Computed values

We ran rev-vdW-DF2 on Ti(N(CH3)2)2Cl2 adsorbed on Al-terminated Al3Ti(110) and found that its ΔE_ZPE upon adsorption is 0.09 eV, its net adsorbate charge (Bader partitioning of the electron density) is -1.67 e, its adsorption-induced work function change at a coverage of one adsorbate per 1.4 nm² is -0.40 eV and its highest-frequency harmonic mode of the adsorbate is 3023 cm⁻¹.
When C2H4 adsorbed on Si-terminated C49-TiSi2(021) (axes a < c < b) is calculated with rev-vdW-DF2, the ΔE_ZPE upon adsorption is 0.05 eV, the net adsorbate charge (Bader partitioning of the electron density) is -1.15 e, the adsorption-induced work function change at a coverage of one adsorbate per 1.36 nm² is -0.41 eV and the highest-frequency harmonic mode of the adsorbate is 2972 cm⁻¹.
When WO2F adsorbed on Si-terminated t-WSi2(112) is calculated with rev-vdW-DF2, the ΔE_ZPE upon adsorption is 0.04 eV, the net adsorbate charge (Bader partitioning of the electron density) is -1.59 e, the adsorption-induced work function change at a coverage of one adsorbate per 1.24 nm² is 0.55 eV and the highest-frequency harmonic mode of the adsorbate is 612 cm⁻¹.
We ran rev-vdW-DF2 on Al(EtCp)I2 adsorbed on Al/Ir-terminated IrAl(110) and found that its ΔE_ZPE upon adsorption is -0.02 eV, its net adsorbate charge (Bader partitioning of the electron density) is -0.13 e, its adsorption-induced work function change at a coverage of one adsorbate per 1.79 nm² is -0.26 eV and its highest-frequency harmonic mode of the adsorbate is 3057 cm⁻¹.
When atomic F adsorbed on Si-terminated IrSi(011) (axes b < a < c) is calculated with rev-vdW-DF2, the ΔE_ZPE upon adsorption is 0.06 eV, the net adsorbate charge (Bader partitioning of the electron density) is -0.86 e, the adsorption-induced work function change at a coverage of one adsorbate per 1.57 nm² is 0.23 eV and the highest-frequency harmonic mode of the adsorbate is 627 cm⁻¹.
When Al(N(CH3)2)(CH3)2 adsorbed on Mo(321) is calculated with rev-vdW-DF2 (remark: some starts fell apart, so it may be short-lived), the ΔE_ZPE upon adsorption is 0 eV, the net adsorbate charge (Bader partitioning of the electron density) is -0.27 e, the adsorption-induced work function change at a coverage of one adsorbate per 1.11 nm² is -0.55 eV and the highest-frequency harmonic mode of the adsorbate is 2989 cm⁻¹.
When RhCl3* on Rh(211) is calculated with rev-vdW-DF2 (remark: some starts fell apart, so it may be short-lived), the ΔE_ZPE upon adsorption is 0.02 eV, the net adsorbate charge (Bader partitioning of the electron density) is -0.84 e, the adsorption-induced work function change at a coverage of one adsorbate per 1.07 nm² is 0.23 eV and the highest-frequency harmonic mode of the adsorbate is 240 cm⁻¹.
When adsorbed cyclo[CH2CH2CH2CH2CHCH] on the Ru/Si-terminated CsCl-type RuSi(110) surface is calculated with rev-vdW-DF2, the ΔE_ZPE upon adsorption is 0.01 eV, the net adsorbate charge (Bader partitioning of the electron density) is -0.06 e, the adsorption-induced work function change at a coverage of one adsorbate per 0.97 nm² is -0.88 eV and the highest-frequency harmonic mode of the adsorbate is 3030 cm⁻¹.